Calculated properties

Within rev-vdW-DF2, WCrAl10 (P312) is found to have a density of states N(E) averaged over approximately EF ± 0.4 eV of 0.253 states/eV per atom.

Within DFT-LDA, CuIn2S4 (I4_1/amd) (remark: doubtful) is found to have a density of states N(E) averaged over approximately EF ± 0.4 eV of 0.525 states/eV per atom.

Within revPBE, NiO (Fm-3m) (remark: doubtful) is found to have a density of states N(E) averaged over approximately EF ± 0.4 eV of 0.932 states/eV per atom.

Sb substituting for Te (next to 3 Mo) in TiMoTe4 (P-6m2) (1 in 16) was studied in DFT-LDA, where its density of states N(E) averaged over approximately EF ± 0.4 eV equals 0.577 states/eV per atom.